Within r2SCAN meta-GGA, V2MoRu3 (P4/mmm) is found to have an E_f of -0.17 eV/atom.

Within r2SCAN meta-GGA, Sc2Ti2CBi2 (I4/mmm) is found to have an E_f of -0.72 eV/atom.